Calculated properties

Compound, Space group, Case, Method, Work function [eV]
BaLaScRuSiO3, P4/nmm, (001) surface, DFT (PBEsol), 1.18
HfTl, No. 63, (001) face, DFT (PBEsol), 4.33
Zr2Co5GeB2, No. 127, (110) face, DFT (r2SCAN), 4.21
ScCo2Al, No. 225, (331) face, DFT (r2SCAN), 3.85
La3BeCN2, No. 123, (211) face, DFT (r2SCAN), 2.30
ordered TiRu2Sn0.5Ge0.5, No. 123, (112) face, DFT (r2SCAN), 4.37
CeB2, No. 191, (11-22) face, DFT (r2SCAN), 2.66
CsHf3Te3, No. 176, (12-30) face, r2SCAN+rVV10, 3.41
Rh2Ge3Te3, No. 2, (001) face, r2SCAN+rVV10, 4.56
Pd2Cu5Hg2, No. 65, (010) face, DFT (r2SCAN), 4.24
Pd3B2, No. 60, (100) face, DFT (r2SCAN), 4.94
Ir3Si2, P-3m1, (11-20) surface, DFT (r2SCAN), 5.11
In3(PO4)2, No. 220, (100) face, DFT (r2SCAN), 5.62
MgPd8Sb2, No. 71, (123) face, DFT (r2SCAN), 4.66
Mo3N2, No. 194, (10-15) face, DFT (r2SCAN), 4.12
NbW2B, No. 59, (111) face, DFT (r2SCAN), 4.61
Hf3Cd2N2, No. 166, (0001) face, DFT (r2SCAN), 4.25
MnAuB, Cmcm, (010) surface, DFT (r2SCAN), 4.74
Zr2N2Te, No. 164, (01-12) face, r2SCAN+rVV10, 4.76
Cu3TiTe4, No. 215, (100) face, r2SCAN+rVV10, 4.92
Cr3B2, No. 65, (041) face, DFT (r2SCAN), 4.94
W2SiB2, No. 59, (112) face, DFT (r2SCAN), 4.75
Fe6CoGe, No. 166, (01-18) face, DFT (r2SCAN), 4.74
Zr3Al8C8S2, No. 164, (0001) face, DFT (r2SCAN), 5.84
MgSiTe3, No. 2, (-111) face, r2SCAN+rVV10, 4.85
ScTiNiSi2, No. 59, "(011) face, spin-paired calculation", DFT (r2SCAN), 3.86
HoErOsB6, No. 55, (231) face, r2SCAN+rVV10, 4.01
Au2InBi2, No. 194, (11-20) face, r2SCAN+rVV10, 4.26
Rh5Bi8, P2/m, (100) surface, r2SCAN+rVV10, 4.08
Hf2TaW3, No. 166, (20-25) face, DFT (r2SCAN), 3.66
Ta3C2, No. 164, (0001) face, DFT (r2SCAN), 4.91
Cr3O5, Cmcm, (023) surface, r2SCAN+rVV10, 4.89